First-principles data

Formula & Space group & Method & Result \\
\hline
C2H3ClOS & Pnma, no. 62 & r²SCAN+rVV10 & electron mass (along a) 5.4 m_e; electron mass (along b) 6.2 m_e; electron mass (along c) 9.8 m_e \\
Ca2Cu(PO4)2 & C2/m & r2SCAN meta-GGA & electron mass (along b) 5.7 m_e; electron mass (at 2° from a) 10 m_e \\
KTh2(PO4)3 & C2/c, no. 15 & r2SCAN meta-GGA & electron mass (at 27° from c) 18 m_e; electron mass (along b) 41 m_e; electron mass (at 13° from [101]) 42 m_e \\
C9H8O & P21/c & r²SCAN+rVV10 & electron mass (along b) 6.0 m_e; electron mass (at 4° from the normal to the ab plane) 6.0 m_e; electron mass (at 4° from a) 8.6 m_e \\
Li4FeTaO6 & C2, no. 5 & r²SCAN+U & electron mass (along b) 16 m_e; electron mass (at 10° from c) 26 m_e; electron mass (at 10° from the normal to the bc plane) 33 m_e \\
ZnTiSb2O6 & Pm, no. 6 & r2SCAN meta-GGA & electron mass (along b) 2.3 m_e; electron mass (at 5° from [101]) 5.3 m_e; electron mass (at 4° from [10−1]) 6.5 m_e \\
Pb3O2(SO4) & Cmcm, no. 63 & r²SCAN+rVV10 & electron mass (along a) 0.58 m_e; electron mass (along c) 0.77 m_e; electron mass (along b) 1.8 m_e \\
O1-CoO2 & P-3m1 & r²SCAN+U+rVV10 & electron mass (in the ab plane) 2.9 m_e \\
AcTeF & P6_3/mmc, no. 194 & r²SCAN+rVV10 & electron mass (in the ab plane) 0.38 m_e; electron mass (along c) 0.24 m_e \\
TlMnAsI6 & P312, no. 149 & r²SCAN+U+rVV10 & electron mass (in the ab plane) 0.86 m_e; electron mass (along c) 0.55 m_e \\
Cs2KTlO3 & C2/m, no. 12 & r²SCAN+rVV10 & electron mass (at 8° from [101]) 0.46 m_e; electron mass (along b) 0.51 m_e; electron mass (along [10−1]) 0.64 m_e \\
Sr3ZnNb2O9 & P-3m1 & r2SCAN meta-GGA & electron mass (in the ab plane) 0.84 m_e; electron mass (along c) 1.4 m_e \\
KCu2TcCl8 & P-1, no. 2 & r²SCAN+rVV10 & electron mass (at 4° from [011]) 8.5 m_e; electron mass (at 17° from [01−1]) 12 m_e; electron mass (at 6° from the normal to the bc plane) 20 m_e \\
FrCr(SeO4)2 & R-3, no. 148 & r²SCAN+U & electron mass (in the ab plane) 8.3 m_e; electron mass (along c) 38 m_e \\
HgZnTe2 & Pmc2_1, no. 26 & r²SCAN+rVV10 & electron mass (along c) 0.057 m_e; electron mass (along a) 0.061 m_e; electron mass (along b) 0.065 m_e \\
RbTmSnBr6 & P312 & r²SCAN+rVV10 & electron mass (in the ab plane) 1.4 m_e; electron mass (along c) 1.6 m_e \\
C16H22N2 & P-1 & r²SCAN+rVV10 & electron mass (at 13° from [110]) 2.7 m_e; electron mass (at 23° from [1−10]) 5.5 m_e; electron mass (at 13° from the normal to the ab plane) 24 m_e \\
Na3Ir(NO2)6 & R-3m & r2SCAN meta-GGA & electron mass (in the ab plane) 6.0 m_e; electron mass (along c) 9.4 m_e \\
TlZn3GaO6 & R3m, no. 160 & r2SCAN meta-GGA & electron mass (in the ab plane) 0.21 m_e; electron mass (along c) 0.23 m_e \\
Cs3Tm2YS6 & C2/m, no. 12 & r²SCAN+rVV10 & electron mass (along a) 0.43 m_e; electron mass (along b) 0.43 m_e; electron mass (normal to the ab plane) 0.55 m_e \\
NaAsTe2 & C2, no. 5 & r²SCAN+rVV10 & electron mass (along b) 0.17 m_e; electron mass (at 11° from c) 0.27 m_e; electron mass (at 11° from the normal to the bc plane) 1.7 m_e \\
MgCd4S5 & I-4, no. 82 & r²SCAN+rVV10 & electron mass (in the ab plane) 0.20 m_e; electron mass (along c) 0.20 m_e \\
MoSe4Br & P-1 & r²SCAN+rVV10 & electron mass (at 6° from the normal to the ab plane) 0.35 m_e; electron mass (at 14° from b) 1.1 m_e; electron mass (at 5° from a) 1.7 m_e \\
CsIF2 & P6_3/mmc, no. 194 & r2SCAN meta-GGA & electron mass (in the ab plane) 1.2 m_e; electron mass (along c) 0.69 m_e \\